Computed values

## Mo1 Ru3 (space group Pmmn)
HSE06 results
remark: doubtful: it includes the strain energy of another functional's geometry
E_form: 0.0 eV per atom

## Ba2TiZrO6 (space group Amm2)
AM05 results
remark: doubtful: it includes the strain energy of another functional's geometry
E_form: -3.3 eV per atom

## Al1 C2 S1 Ti4 (space group P-6m2)
LDA results
E_form: -1.1 eV per atom

## C1 Si5 (space group P3m1)
PBEsol results
E_form: 0.3 eV per atom